Calculated properties

Hg5 La1 in P6/mmm, hexagonal
functional: GGA-PBEsol
calculated electronic band gap: 0.00 eV

Hf1 O6 Si1 Zn2 in R3, rhombohedral
functional: vdW-DF
calculated electronic band gap: 3.39 eV